Calculations on sulfur replacing oxygen in monoclinic hafnium(IV) oxide [P2$_1$/c, monoclinic] (charge +1, spin 1/2, on the O site with 3 Hf at a mean 2.08 Å, about C1 symmetry, nucleus: O with 3 Hf at 2.06 to 2.15 Å, 3.0 Å from the atom with the most spin) with DD-PBE0 on HSE06 geometries (remark: this charge is never the stable one) yield a ¹⁷O isotropic hyperfine coupling constant of -6.66 MHz, an anisotropic part b of the ¹⁷O hyperfine interaction (A∥ = a$_{iso}$ + 2b) of -4.14 MHz, a ¹⁷O quadrupolar coupling constant C$_Q$ of 1.87 MHz and a Voronoi spin population of the atom of 0.028 electrons.